With r²SCAN+U, we obtain for IrFeTl2O6 (R-3) a DOS at E_F with SOC of 0.22 per eV per atom. Calculations on LaBaNaH6 (P3) with r²SCAN yield a m_h* (ab plane) of 27 mₑ and a c-axis hole effective mass of 0.78 mₑ. Calculations on Ti2Pd8Ge (Immm) with r²SCAN yield an orbital-resolved DOS at E_F for Ti 3d (eV⁻¹ per Ti atom) of 0.79, an orbital-resolved DOS at E_F for Pd 4d (eV⁻¹ per Pd atom) of 0.19, an orbital-resolved DOS at E_F for Ge 4s (eV⁻¹ per Ge atom) of 0.031 and an orbital-resolved DOS at E_F for Ge 4p (eV⁻¹ per Ge atom) of 0.26. With r²SCAN, we obtain for Au2YGe (Cmcm) a density of states at the Fermi level of 0.38 per eV per atom.